DFT results

rev-vdW-DF2 gives the CH3N(CH2)CH2CH2N(CH3)CH3/CoAl(110) adsorption system (Al/Co-terminated, 4.4 AlCl/nm² preadsorbed) (periodic surface cell of 0.91 square nanometres) a shortest bond from adsorbate C to surface Co of 2.04 Å, a shortest bond from adsorbate C to surface Al of 2.48 Å, a shortest bond from adsorbate H to surface Co of 1.68 Å, a shortest bond from adsorbate N to surface Al of 2.11 Å, a C-H bond length within the adsorbate of 1.19 Å and a longest C-N bond length within the adsorbate of 1.51 Å.